Simulation summary

crystal & space group & case & functional & result \\
\hline
GaInMgO$_{4}$ & Imma & silicon atom occupying an indium lattice site, substitution level 1/4 & DFT-r2SCAN & substitution energy -0.89 eV \\
GaPtMo$_{6}$ & Pm$\bar{3}$ & neutral vacancy on the platinum sublattice, periodic cell with 32 atoms & DFT-PBEsol & density of states within about 0.4 eV of the Fermi level 0.760 states/eV per atom \\